Simulation summary

r²SCAN+rVV10 run on Ag3NbTe4 [P-43m], at 600 K finished: lattice contribution to the thermal conductivity = 1.1 W m⁻¹ K⁻¹, isotopically pure lattice thermal conductivity = 1.1 W m⁻¹ K⁻¹, phonon thermal conductivity for a grain size of 100 nm = 0.72 W m⁻¹ K⁻¹, lattice thermal diffusivity = 0.88 mm²/s, constant-volume heat capacity = 1.29 MJ/(m³ K), heat-capacity-weighted mean anharmonic linewidth relative to frequency (%) = 6.0
HSE06+SOC run on AgCO2 [P21/c], hole carriers finished: maximum PF/τ at 300 K = 30 ×10¹⁰ W/(m K² s), maximum PF/τ at 600 K = 40 ×10¹⁰ W/(m K² s), maximum PF/τ at 900 K = 42 ×10¹⁰ W/(m K² s)
r²SCAN+rVV10 run on CsGdS2 [P63/mmc] (remark: without LO-TO splitting) finished: highest optical phonon frequency at Γ = 284 cm⁻¹
r²SCAN+rVV10 run on RbEuSiS4 [P212121], at 300 K finished: lattice contribution to the thermal conductivity = 0.80 W m⁻¹ K⁻¹, isotopically pure lattice thermal conductivity = 0.81 W m⁻¹ K⁻¹, phonon thermal conductivity for a grain size of 100 nm = 0.64 W m⁻¹ K⁻¹, lattice thermal diffusivity = 0.57 mm²/s, constant-volume heat capacity = 1.42 MJ/(m³ K), heat-capacity-weighted mean anharmonic linewidth relative to frequency (%) = 2.6
r²SCAN+SOC run on In2Te3 [Imm2], hole carriers (remark: The undoped crystal's own electrons and holes change the coefficient by 10 μV/K or more up to 10¹⁸ per cm³ at 600 K and up to 10¹⁹ at 900 K, and the second set's often at heavier doping and lower temperature too. Those values, of which some even have their sign reversed, hang on the gap, and on giving electrons and holes the same relaxation time. r2SCAN usually makes a gap too narrow. HSE06 gives these bands a gap of 0.86 eV) finished: thermopower at 300 K for a doping level of 1e+18 cm⁻³ = 516 μV K⁻¹, thermopower at 300 K for a doping level of 1e+19 cm⁻³ = 322 μV K⁻¹, thermopower at 300 K for a doping level of 1e+20 cm⁻³ = 142 μV K⁻¹, thermopower at 300 K for a doping level of 1e+21 cm⁻³ = 23 μV K⁻¹
HSE06+SOC run on CaPtP [Pmc21] finished: undoped a-axis Seebeck coefficient at 300 K = -86 μV K⁻¹, undoped a-axis Seebeck coefficient at 600 K = -89 μV K⁻¹, undoped a-axis Seebeck coefficient at 900 K = -91 μV K⁻¹, thermopower S (undoped, b direction, 300 K) = -16 μV K⁻¹, thermopower S (undoped, b direction, 600 K) = -15 μV K⁻¹, thermopower S (undoped, b direction, 900 K) = -30 μV K⁻¹
r2SCAN run on NbGa2Al [I-4m2] finished: ρ (I ∥ a) at 300 K = 20 μΩ cm, resistivity ρ_c at T = 300 K = 25 μΩ cm
r2SCAN run on RbBe2PH2 [Cmcm] finished: highest lattice vibrational frequency = 1454 cm⁻¹, highest LO phonon frequency at Γ = 1449 cm⁻¹, mean vibrational frequency = 595 cm⁻¹, Debye temperature from the first moment of the phonon density of states = 1141 K, width of the widest forbidden frequency range between phonon bands = 405 cm⁻¹, zero-point energy correction = 110.6 meV atom⁻¹
r²SCAN+U run on NiIr2F9 [P321], at 300 K finished: third-order anharmonic force in classically sampled thermal configurations as a percent of the harmonic force = 17, four-phonon percentage of the total scattering rate of heat-carrying phonons = 14, wave-like tunneling share of κ_L in percent = 12
r2SCAN run on Zr2TiNi4Sb4 [I-42m] finished: square root of the c-axis mean-square displacement (MSD) of Sb at 298 K = 0.070 Å, r.m.s. amplitude of thermal vibration of Sb transverse to the c-axis at T = 298 K = 0.069 Å
r²SCAN+U run on In2CrF6 [P-1] finished: energy above the convex hull = 32 meV atom⁻¹, crystallographic density D_x = 5.22 g/cm^3
r²SCAN+rVV10 run on MgIn2SnAs4 [I-42m], at 300 K finished: κ_L,a = 13 W m⁻¹ K⁻¹, κ_ph ∥ b = 13 W m⁻¹ K⁻¹, lattice thermal conductivity along the c axis = 13 W m⁻¹ K⁻¹